* BaCaMoO8W (space group No. 82): GGA-PBEsol energy of mixing ΔE_mix (reference states: BaCaW2O8 and BaCaMo2O8, both in space group I-4) -1.118 meV atom⁻¹